PBEsol (partly with r²SCAN force constants) + T-matrix and Boltzmann transport predicts that Pt on C's site in 4H-SiC (P63mc) (4H polytype, quasi-cubic (k) C site, charge +2, no free-carrier scattering, averaged over directions) (remark: the same calculation in r2SCAN missed its lab check on dopants that give free carriers; the defect's scattering is probably a little low; from a small supercell, whose images affect the defect strongly) has a defect density threshold for 10% suppression of κ$_{ph}$ at room temperature of 1.4e+18 per cm³ and a defect density threshold for 50% suppression of κ$_{ph}$ at room temperature of 2.5e+19 per cm³.